Computed values

Compound & Space group & Method & Result \\
\hline
rhombohedral GeIrSe3 & R-3 & HSE06 & calculated Eg 1.24 eV \\
rhombohedral CrRu3Si3Te & R3 & r2SCAN & largest atomic magnetic moment 2.94 Bohr magnetons; magnetization 0.00 T; magnitude of the spin polarization at the Fermi level 0.0 %; lowest energy among non-FM spin configurations, referenced to FM -18 meV per magnetic atom \\
tetragonal indium(I) chloride & P4/nmm & r2SCAN & exfoliation energy per unit area 10.6 meV/Å² \\
Ti2Ta2VC5 & I4/mmm & r2SCAN & volumetric mass density 9.12 g/cm3; energy relative to the most stable decomposition products 51 meV per atom; E_coh per atom 7.59 eV per atom; total density of states (TDOS) at EF 0.36 per eV per atom \\
tetragonal YMn2C & P4/nmm & the learned potential PET-OMATPES, at its own relaxed structure and not DFT's & V0 (MLIP-relaxed structure) 14.85 Å³ per atom; E_f (MLIP energies, MLIP-relaxed geometries) -0.089 eV per atom; formation energy with respect to competing phases, with relaxations and energies from the same ML interatomic potential 195 meV per atom \\
monoclinic CrVO(PO4) & C2/c & PBE & volumetric mass density 3.97 g/cm3; E_coh per atom 5.63 eV per atom \\
monoclinic La2RuVO6 & P2_1/c & r2SCAN & largest atomic magnetic moment 0.99 Bohr magnetons; magnetization 0.10 T; lowest energy among non-FM spin configurations, referenced to FM 7 meV per magnetic atom \\
hexagonal Lu2Ir3Ge & P6_3/mmc & r2SCAN & calculated Eg 0.00 eV \\
Ta3Os & Fm-3m & r2SCAN & atomic volume 16.7 Å³ per atom \\
Sc2Ti3C5 & C2/m & PBE & atomic volume 11.1 Å³ per atom \\
K2Ag(CN)2 & I4/mmm & r2SCAN & volumetric mass density 2.34 g/cm3; energy relative to the most stable decomposition products 285 meV per atom; E_coh per atom 4.34 eV per atom; total density of states (TDOS) at EF 0.05 per eV per atom \\
orthorhombic Li2(ClO2)(ClO4) & Pmn2_1 & r2SCAN & calculated Eg 3.69 eV \\